Computed values

formula & space group & case & functional & isotropic ¹⁴N hyperfine coupling a [MHz] & axial ¹⁴N hyperfine coupling b (A∥ = a + 2b) [MHz] & quadrupole coupling eQVzz/h of ¹⁴N [MHz] & field-gradient asymmetry η & net spin on the atom (in its Voronoi cell) [electrons] & net s spin on the atom (in its PAW sphere) [electrons] \\
\hline
wurtzite AlN & P63mc & Hf on Al's site, charge 0, spin 1/2, about Cs symmetry, nucleus: N with 4 Al at 1.87 to 1.90 Å, 3.55 Å from the atom with the most spin & HSE06 & 24.5 & 1.67 & 0.13 & 0.75 & 0.047 & 0.008 \\